Mo at the (11-23)[1-100] symmetric tilt grain boundary in hcp Ru, substituting for Ru, 1.21 solute atoms per nm²; PBEsol + Landauer transport (remark: the same calculation in r2SCAN missed its lab check on pure metals' clean boundaries; may not be converged); impurity-induced excess boundary resistance (resistance × area) -0.003 fΩ m²; RA product 0.645 fΩ m²; average electron reflection coefficient 52.7 %; Landauer G/A 0.8173 ×10¹⁵ S/m²